DFT-PBEsol gives Nb3V3CoRh (space group R3, rhombohedral) a mean atomic volume of 14.5 Å³/atom.
MACE-MPA-0 (machine-learned potential) predicts that Ni5PdSi3 (space group Amm2) has an enthalpy of formation of -0.53 eV/atom.
DFT (LDA) predicts that a neutral N interstitial in ZrAsS (space group C2/m) (30-atom cell, from the pure elements) (remark: doubtful: it includes the strain energy of another functional's geometry) has a defect formation energy of 0.13 eV.
G0W0+BSE predicts that Bi2Te2O7 (space group C2/m, monoclinic) has a lowest direct exciton binding energy of 0.471 eV, an excitation energy of the lowest-lying bright excitonic state of 4.187 eV and a n at 589 nm including e–h interaction of 2.235.